{"formula": "Ba3Sr3SnGeO2", "sg": "R-3m", "xc": "AM05", "remark": "doubtful: the cell and its end members may not have kept one structure", "mixing enthalpy with respect to R-3m Ba₃Sr₃Sn₂O₂ and R-3m Ba₃Sr₃Ge₂O₂ [meV/atom]": 3.082}